Crystal; Case; Functional; Result
the third transition state in the aqueous cleavage of the Si-N bond of Si(NH2)(OH)2-NHSiH3 (a cluster model of silicon nitride) by H2F3⁻; "3 further explicit waters, etchant at 1 mol/L, associative path; at this point: Si-N breaks"; B3LYP-D4/C-PCM; "internuclear distance of the scissile Si–N bond to the leaving group 2.814 Å; imaginary frequency (absolute value) 46 cm^-1"
gas-phase conversion of SiH2I2 to SiH2IN(CH3)2 via protonolysis by HN(CH3)2 with release of HI; -; ωB97X-D3(BJ); "newly formed Si–N bond distance in product 1 1.70 Å; Si–N Mayer bond order in the first product (new bond) 1.20; Si Hirshfeld charge (first product) 0.32 e; new H–I bond length in the second product 1.61 Å; H-I Mayer BO (bond formed, product 2) 0.99"
fourth intermediate in the aqueous cleavage of the Si-N bond of Si(NH2)2(OH)-NHSiH3 (a cluster model of silicon nitride) by water; "6 further explicit waters, in pure water, associative path; at this point: adduct"; B3LYP-D4/C-PCM; internuclear distance of the scissile Si–N bond to the leaving group 1.966 Å
gas-phase protolysis SiH(N(CH3)2)3 + N2H4 → SiH(N(CH3)2)2(NHNH2) + HN(CH3)2; -; ωB97X-D3(BJ); "newly formed Si–N bond distance in product 1 1.72 Å; Si–N Mayer bond order in the first product (new bond) 1.25; Si Hirshfeld charge (first product) 0.42 e; new H–N bond length in the second product 1.01 Å; H-N Mayer BO (bond formed, product 2) 0.98"
intermediate in the aqueous cleavage of the Si-N bond of Si(CH3)(OH)2-NHSiH3 (a cluster model of SiCN) by OH⁻ with N(CH3)4⁺; "3 further explicit waters, etchant at 1 mol/L, its parts already together, associative path; at this point: adduct"; B3LYP-D4/C-PCM; internuclear distance of the scissile Si–N bond to the leaving group 1.752 Å
first saddle point on the pathway for aqueous-phase Si–N cleavage by HF in a Si(OH)3–NHSiH3 cluster representing silicon nitride; "1 further explicit water, etchant at 1 mol/L, associative path; at this point: Si-F forms"; B3LYP-D4/C-PCM; "internuclear distance of the scissile Si–N bond to the leaving group 1.845 Å; imaginary frequency (absolute value) 197 cm^-1; forming Si–F bond distance 2.342 Å; angle between the forming bond and the leaving-group bond 74 degrees"
fifth transition state in the aqueous cleavage of the Si-N bond of Si(NH2)3-NHSiH3 (a cluster model of silicon nitride) by water (helped by H3PO4); "3 further explicit waters, etchant at 1 mol/L, associative path; at this point: Si-N breaks"; B3LYP-D4/C-PCM; "internuclear distance of the scissile Si–N bond to the leaving group 3.129 Å; imaginary frequency (absolute value) 68 cm^-1"
the fourth intermediate in the aqueous cleavage of the Si-N bond of Si(NHSiH3)(NH2)2-NHSiH3 (a cluster model of silicon nitride) by water; "3 further explicit waters, in pure water, associative path; at this point: adduct"; B3LYP-D4/C-PCM; "internuclear distance of the scissile Si–N bond to the leaving group 1.754 Å; internuclear separation R(Si–O) of the new bond 1.608 Å; angle θ between the newly formed bond and the bond to the leaving group (LG) 117 degrees"
the second transition state in the aqueous cleavage of the Si-N bond of Si(NH2)2(OH)-NHSiH3 (a cluster model of silicon nitride) by H3PO4; "4 further explicit waters, etchant at 1 mol/L, associative path; at this point: 3 H transfers"; B3LYP-D4/C-PCM; "internuclear distance of the scissile Si–N bond to the leaving group 1.729 Å; imaginary frequency (absolute value) 649 cm^-1"
third intermediate in the aqueous cleavage of the Si-N bond of Si(NH2)2(OH)-NHSiH3 (a cluster model of silicon nitride) by water; "2 further explicit waters, in pure water, associative path; at this point: adduct"; B3LYP-D4/C-PCM; internuclear distance of the scissile Si–N bond to the leaving group 2.039 Å
third transition state of the wet etch of SiCN by aqueous F⁻, for cleavage of the Si-N bond of the cluster SiF3-N(CH3)2; "3 further explicit waters, etchant at 1 mol/L, associative path; at this point: 3 H transfers"; B3LYP-D4/C-PCM; "internuclear distance of the scissile Si–N bond to the leaving group 1.875 Å; imaginary frequency (absolute value) 899 cm^-1"
fourth transition state in the aqueous cleavage of the Si-N bond of Si(NH2)2(OH)-NHSiH3 (a cluster model of silicon nitride) by acid hydrolysis with H3O⁺; "2 further explicit waters, etchant at 1 mol/L, associative path; at this point: 2 H transfers"; B3LYP-D4/C-PCM; "internuclear distance of the scissile Si–N bond to the leaving group 1.877 Å; imaginary frequency (absolute value) 1074 cm^-1"
fifth intermediate in the aqueous cleavage of the Si-N bond of Si(NH2)2(OH)-NHSiH3 (a cluster model of silicon nitride) by acid hydrolysis with H3O⁺; "4 further explicit waters, etchant at 1 mol/L, associative path; at this point: adduct"; B3LYP-D4/C-PCM; internuclear distance of the scissile Si–N bond to the leaving group 1.990 Å
third transition state in the aqueous cleavage of the Si-N bond of Si(OSiH3)2(NH2)-NHSiH3 (a cluster model of silicon oxynitride) by H2PO4⁻; "3 further explicit waters, etchant at 1 mol/L, associative path; at this point: Si-N breaks"; B3LYP-D4/C-PCM; "internuclear distance of the scissile Si–N bond to the leaving group 2.590 Å; imaginary frequency (absolute value) 124 cm^-1"
the fifth intermediate in the aqueous cleavage of the Si-N bond of Si(NH2)2(OH)-NHSiH3 (a cluster model of silicon nitride) by HF; "2 further explicit waters, etchant at 1 mol/L, associative path; at this point: adduct"; B3LYP-D4/C-PCM; "internuclear distance of the scissile Si–N bond to the leaving group 1.941 Å; internuclear separation R(Si–F) of the new bond 1.723 Å; angle θ between the newly formed bond and the bond to the leaving group (LG) 87 degrees"
the fifth intermediate in the aqueous cleavage of the Si-N bond of Si(CH3)(NH2)2-NHSiH3 (a cluster model of SiCN) by two HF; "3 further explicit waters, etchant at 1 mol/L, its parts already together, associative path; at this point: adduct"; B3LYP-D4/C-PCM; internuclear distance of the scissile Si–N bond to the leaving group 2.088 Å
the third transition state in the aqueous cleavage of the Si-N bond of Si(OH)3-N(SiH3)2 (a cluster model of silicon nitride) by H2O2 (keeping its O-O bond); "3 further explicit waters, etchant at 1 mol/L, associative path; at this point: Si-N breaks"; B3LYP-D4/C-PCM; "internuclear distance of the scissile Si–N bond to the leaving group 2.382 Å; imaginary frequency (absolute value) 191 cm^-1"
SiF3–NHBH2 molecule in water; before any attack on the bond shown by the dash; B3LYP-D4/C-PCM; internuclear distance of the scissile Si–N bond to the leaving group 1.688 Å
second TS in aqueous-phase acid hydrolysis of the Si-N linkage of the Si(NH2)3-NH2 silicon nitride cluster by H3O⁺; "no further explicit waters, etchant at 1 mol/L, associative path; at this point: Si-N breaks"; B3LYP-D4/C-PCM; "internuclear distance of the scissile Si–N bond to the leaving group 2.838 Å; imaginary frequency (absolute value) 132 cm^-1"
gas-phase product complex Hf(N(CH3)2)3(SiH3)·SiH3N(CH3)2 from the silylation Hf(N(CH3)2)4 + Si2H6; singlet; ωB97X-D3(BJ); "r_Si–N (bond formed during the reaction) 1.77 Å; Si–N Mayer BO (bond made in the reaction) 0.89"
TS2 for Si–N bond cleavage in Si(NHSiH3)2(NH2)–NH2 (silicon nitride cluster model) by H2PO4⁻ in water; "3 further explicit waters, etchant at 1 mol/L, associative path; at this point: H transfer"; B3LYP-D4/C-PCM; "internuclear distance of the scissile Si–N bond to the leaving group 2.062 Å; imaginary frequency (absolute value) 862 cm^-1"
third transition state in the aqueous cleavage of the Si-N bond of Si(OPO(OH)2)(OH)2-NHSiH3 (a cluster model of nitride in phosphoric acid) by two HF; "3 further explicit waters, etchant at 1 mol/L, its parts already together, associative path; at this point: Si-N breaks"; B3LYP-D4/C-PCM; "internuclear distance of the scissile Si–N bond to the leaving group 2.486 Å; imaginary frequency (absolute value) 136 cm^-1"
Si(CH3)(OH)2-NHSiH3 cluster model of SiCN at the second transition state of NH3-mediated Si–N bond hydrolysis in water; "3 further explicit waters, etchant at 1 mol/L, associative path; at this point: H transfer"; B3LYP-D4/C-PCM; "internuclear distance of the scissile Si–N bond to the leaving group 1.924 Å; imaginary frequency (absolute value) 1068 cm^-1"
gas-phase conversion of SiBr3NH2 to SiBr2(NH2)2 via protonolysis by NH3 with release of HBr; -; ωB97X-D3(BJ); "newly formed Si–N bond distance in product 1 1.69 Å; Si–N Mayer bond order in the first product (new bond) 1.32; Si Hirshfeld charge (first product) 0.38 e; new H–Br bond length in the second product 1.42 Å; H-Br Mayer BO (bond formed, product 2) 0.99"